Task: estimate the SevenNet-0 (machine-learned potential) result for ordered Ta0.5Nb0.5P in Pmm2.
Answer: volume 16.1 Å³/atom

Q: What does PW91 give for a 2D sheet of InSe (ε_biax = +0.75% in plane)?
A: The ionization energy is 5.95 eV.

Q: What does GGA-PBEsol give for a sheet of MoSSe (+1.5% biaxial strain in its plane)?
A: The energy relative to the unstrained cell is 5.989 meV/atom and the mean in-plane stress, positive in tension is 2.228 N/m.

Q: What does SevenNet-l3i5 (machine-learned potential) give for Mn3Co3GaSn in P4mm?
A: The shear modulus (Hill average) is 74.30 GPa, the Young's modulus (Hill average) is 197.3 GPa, the elastic constant C11 is 268.7 GPa, the elastic constant C12 is 111.1 GPa, the elastic constant C13 is 181.5 GPa and the elastic constant C33 is 249.6 GPa.

Task: estimate the DFT-LDA result for Cd2ZnSeTe2 in Imm2 ((100)-plane biaxial strain: +2%).
Answer: energy relative to the unstrained cell 6.265 meV/atom and mean in-plane stress, positive in tension 1.697 GPa

Q: What does GGA-PBEsol give for Fe4N in Pm-3m?
A: The density of states within about 0.2 eV of the Fermi level is 1.154 states/eV per atom, the spin polarisation near the Fermi level is -33.52 % and the energy relative to the P-43m structure is -296.6 meV/atom.

Task: estimate the mBJ result for alpha-Ga2O3 in R-3c.
Answer: calculated smallest direct gap 4.680 eV
As measured, it has a smallest direct gap of 5.3 eV (α (corundum)).

Task: estimate the GGA-PBE result for La5Ge3 in P63/mcm.
Answer: volume 30.7 Å³/atom

Q: What does GGA-PBE give for Li2NbBiO6 in R-3 (+1.5% biaxial strain in the (0001) plane) (remark: without LO-TO splitting)?
A: The highest zone-center phonon frequency is 710 cm-1.

Task: estimate the vdW-DF result for VMoZn6 in P4/mmm (biaxially strained by +2.4% in the (100) plane, cell otherwise fixed).
Answer: density of states within about 0.2 eV of the Fermi level 0.385 states/eV per atom, energy relative to the unstrained cell 12.67 meV/atom and mean in-plane stress, positive in tension 5.601 GPa

Task: estimate the DFT-LDA result for CoPtNi in Imm2 (uniaxial strain ε = +0.75% along [100]).
Answer: net magnetic moment 0.90 μB/atom

Q: What does GGA-PBE give for wurtzite CdS in P63mc (at 4 GPa)?
A: The lowest optical phonon at the zone centre (negative if imaginary) is 36.75 cm⁻¹.

Q: What does SevenNet-0 (machine-learned potential) give for Sc3C2F in P-3m1 (remark: without LO-TO splitting)?
A: The highest zone-center phonon frequency is 634 cm-1.

Q: What does GGA-PBE give for Mn6AuGaC2 in P4/mmm (-0.5% biaxial strain in the (100) plane)?
A: The density of states at the Fermi level is 0.622 states/eV per atom, the spin polarisation near the Fermi level is -53.38 %, the largest spin moment on one atom is 2.606 μB, the energy relative to the unstrained cell is 0.596 meV/atom and the mean in-plane stress, positive in tension is -1.564 GPa.

Task: estimate the GGA-PBEsol result for YLuRu6C4 in P6/mmm ((0001)-plane biaxial strain: +2.25%).
Answer: density of states within about 0.4 eV of the Fermi level 0.475 states/eV per atom, energy relative to the unstrained cell 17.55 meV/atom and mean in-plane stress, positive in tension 10.56 GPa

Task: estimate the r2SCAN meta-GGA result for Mg4Sb2Se in P4/mmm (on the lattice of Mg4As2Se).
Answer: density of states within about 0.2 eV of the Fermi level 0.333 states/eV per atom